DFT results

LDA run on rhombohedral O6SeW (R-3, rhombohedral) (remark: doubtful: it includes the strain energy of another functional's geometry) finished: enthalpy of mixing ΔH_mix from the R-3c end members WO3 and SeO3 = -9.525 meV per atom